DFT results

Compound  Space group  Case  Theory  Cell parameter a [Å]  c-axis length [Å]  Density ρ [g/cm^3]  Average nearest-neighbor distance ⟨dNN⟩ [Å]  Minimum first-shell coordination distance d_min of Si [Å]  First-shell Si bond distance (max.) [Å]
trigonal ordered Si0.5Ge0.5  P3m1, no. 156  (0001) in-plane biaxial strain of +1.2%  PBEsol  3.976  9.580  3.825  2.407  2.401  2.426